First-principles data

Task: estimate the LDA result for InTlF₆ (indium thallium fluoride) in R3̄.
Answer: polycrystalline shear modulus in the Voigt-Reuss-Hill approximation 18.61 GPa, modulus of elasticity (Hill average) 51.13 GPa, c11 88.54 GPa, c12 55.14 GPa and c13 59.08 GPa

Q: What does PBEsol give for Ir₅NiSe₈ (iridium nickel selenide) in F4̄3m?
A: The volume per atom is 19 Å^3/atom.

Q: What does r2SCAN+D3(BJ) give for Pt₂SnSSe₅ in P3m1 (under biaxial strain of -3.6% in the (0001) plane, other dimensions fixed)?
A: The strain-induced change in total energy is 40.10 meV atom⁻¹ and the average in-plane stress (tensile positive) is -8.529 GPa.

Q: What does r2SCAN give for TiMnRhGe in F-43m?
A: The bulk modulus is 223 GPa.